Computed values

ZrPtSi2 (Cmcm) | r2SCAN meta-GGA | ω$_{p}$: 3.30 eV | root-mean-square Fermi velocity: 6.43 ×10⁵ m/s | ρ·λ: 30.7 ×10⁻¹⁶ Ω m² | smallest intraband plasma frequency: 2.82 eV | ħω_p (max): 3.70 eV | product of bulk resistivity and mean free path (ρ$_{0λ}$) along the optimal axis: 24.8 ×10⁻¹⁶ Ω m²
intermetallic Pd$_{4}$Pt$_{4}$Ga (I4/mmm) | r2SCAN meta-GGA | ω$_{p}$: 5.69 eV | root-mean-square Fermi velocity: 4.06 ×10⁵ m/s | ρ·λ: 7.27 ×10⁻¹⁶ Ω m² | smallest intraband plasma frequency: 5.43 eV | ħω_p (max): 6.17 eV | product of bulk resistivity and mean free path (ρ$_{0λ}$) along the optimal axis: 6.43 ×10⁻¹⁶ Ω m²
intermetallic Fe$_{2}$RhIr$_{3}$ (Cmcm) | r2SCAN meta-GGA | ω$_{p}$: 3.54 eV | root-mean-square Fermi velocity: 3.28 ×10⁵ m/s | ρ·λ: 14.4 ×10⁻¹⁶ Ω m² | smallest intraband plasma frequency: 3.10 eV | ħω_p (max): 3.74 eV | product of bulk resistivity and mean free path (ρ$_{0λ}$) along the optimal axis: 14.0 ×10⁻¹⁶ Ω m²
scandium hafnium telluride (Sc$_{2}$HfTe$_{4}$) (C2/m) | r²SCAN+rVV10 | ω$_{p}$: 1.52 eV | root-mean-square Fermi velocity: 3.36 ×10⁵ m/s | ρ·λ: 73.2 ×10⁻¹⁶ Ω m² | smallest intraband plasma frequency: 1.44 eV | ħω_p (max): 1.60 eV | product of bulk resistivity and mean free path (ρ$_{0λ}$) along the optimal axis: 66.2 ×10⁻¹⁶ Ω m²
intermetallic CaLaIrCu (Amm2) | r2SCAN meta-GGA | ω$_{p}$: 3.71 eV | root-mean-square Fermi velocity: 4.88 ×10⁵ m/s | ρ·λ: 18.1 ×10⁻¹⁶ Ω m² | smallest intraband plasma frequency: 3.53 eV | ħω_p (max): 4.02 eV | product of bulk resistivity and mean free path (ρ$_{0λ}$) along the optimal axis: 16.4 ×10⁻¹⁶ Ω m²
intermetallic Cu$_{8}$ZnIn$_{2}$ (Immm) | r2SCAN meta-GGA | ω$_{p}$: 7.40 eV | root-mean-square Fermi velocity: 10.1 ×10⁵ m/s | ρ·λ: 9.40 ×10⁻¹⁶ Ω m² | smallest intraband plasma frequency: 6.58 eV | ħω_p (max): 7.87 eV | product of bulk resistivity and mean free path (ρ$_{0λ}$) along the optimal axis: 8.73 ×10⁻¹⁶ Ω m²
intermetallic TiTaW$_{14}$ (Cmmm) | r2SCAN meta-GGA | ω$_{p}$: 5.86 eV | root-mean-square Fermi velocity: 7.69 ×10⁵ m/s | ρ·λ: 12.1 ×10⁻¹⁶ Ω m² | smallest intraband plasma frequency: 5.70 eV | ħω_p (max): 5.95 eV | product of bulk resistivity and mean free path (ρ$_{0λ}$) along the optimal axis: 11.7 ×10⁻¹⁶ Ω m²
Sr$_{2}$Pt$_{4}$SbAs$_{3}$ (P$\bar{4}$m2) | r2SCAN meta-GGA | ω$_{p}$: 3.85 eV | root-mean-square Fermi velocity: 4.82 ×10⁵ m/s | ρ·λ: 18.8 ×10⁻¹⁶ Ω m² | smallest intraband plasma frequency: 2.63 eV | ħω_p (max): 4.33 eV | product of bulk resistivity and mean free path (ρ$_{0λ}$) along the optimal axis: 14.9 ×10⁻¹⁶ Ω m²
intermetallic Ba$_{2}$Mg$_{4}$InSn$_{3}$ (P$\bar{4}$m2) | r2SCAN meta-GGA | ω$_{p}$: 3.56 eV | root-mean-square Fermi velocity: 6.90 ×10⁵ m/s | ρ·λ: 32.2 ×10⁻¹⁶ Ω m² | smallest intraband plasma frequency: 0.79 eV | ħω_p (max): 4.32 eV | product of bulk resistivity and mean free path (ρ$_{0λ}$) along the optimal axis: 22.4 ×10⁻¹⁶ Ω m²
iron iridium germanide (Fe$_{6}$IrGe) (P4/mmm) | r2SCAN meta-GGA | ω$_{p}$: 4.75 eV | root-mean-square Fermi velocity: 4.22 ×10⁵ m/s | ρ·λ: 11.2 ×10⁻¹⁶ Ω m² | smallest intraband plasma frequency: 4.74 eV | ħω_p (max): 4.78 eV | product of bulk resistivity and mean free path (ρ$_{0λ}$) along the optimal axis: 10.9 ×10⁻¹⁶ Ω m²
hafnium aluminum silicide (HfAlSi) (Cmcm) | r2SCAN meta-GGA | ω$_{p}$: 4.99 eV | root-mean-square Fermi velocity: 6.38 ×10⁵ m/s | ρ·λ: 13.5 ×10⁻¹⁶ Ω m² | smallest intraband plasma frequency: 4.19 eV | ħω_p (max): 5.60 eV | product of bulk resistivity and mean free path (ρ$_{0λ}$) along the optimal axis: 10.4 ×10⁻¹⁶ Ω m²
intermetallic Ce$_{4}$FeBi$_{2}$ (I4/mmm) | r²SCAN+rVV10 | ω$_{p}$: 2.28 eV | root-mean-square Fermi velocity: 2.74 ×10⁵ m/s | ρ·λ: 29.3 ×10⁻¹⁶ Ω m² | smallest intraband plasma frequency: 1.53 eV | ħω_p (max): 2.58 eV | product of bulk resistivity and mean free path (ρ$_{0λ}$) along the optimal axis: 23.2 ×10⁻¹⁶ Ω m²
Cs3Ag2PbBr9 (P-3m1) | r²SCAN+rVV10 | ω$_{p}$: 1.81 eV | root-mean-square Fermi velocity: 3.58 ×10⁵ m/s | ρ·λ: 55.5 ×10⁻¹⁶ Ω m² | smallest intraband plasma frequency: 1.66 eV | ħω_p (max): 1.88 eV | product of bulk resistivity and mean free path (ρ$_{0λ}$) along the optimal axis: 52.1 ×10⁻¹⁶ Ω m²
intermetallic La$_{3}$Ag$_{2}$In$_{7}$ (R$\bar{3}$m) | r2SCAN meta-GGA | ω$_{p}$: 3.25 eV | root-mean-square Fermi velocity: 5.03 ×10⁵ m/s | ρ·λ: 25.8 ×10⁻¹⁶ Ω m² | smallest intraband plasma frequency: 2.92 eV | ħω_p (max): 3.40 eV | product of bulk resistivity and mean free path (ρ$_{0λ}$) along the optimal axis: 23.4 ×10⁻¹⁶ Ω m²
ScWRu2 (P4/mmm) | r2SCAN meta-GGA | ω$_{p}$: 4.07 eV | root-mean-square Fermi velocity: 3.59 ×10⁵ m/s | ρ·λ: 12.2 ×10⁻¹⁶ Ω m² | smallest intraband plasma frequency: 2.57 eV | ħω_p (max): 4.64 eV | product of bulk resistivity and mean free path (ρ$_{0λ}$) along the optimal axis: 9.85 ×10⁻¹⁶ Ω m²
bismuth telluride (Bi$_{4}$Te$_{3}$) (R$\bar{3}$m) | r²SCAN+rVV10 | ω$_{p}$: 0.56 eV | root-mean-square Fermi velocity: 3.21 ×10⁵ m/s | ρ·λ: 559 ×10⁻¹⁶ Ω m² | smallest intraband plasma frequency: 0.29 eV | ħω_p (max): 0.66 eV | product of bulk resistivity and mean free path (ρ$_{0λ}$) along the optimal axis: 423 ×10⁻¹⁶ Ω m²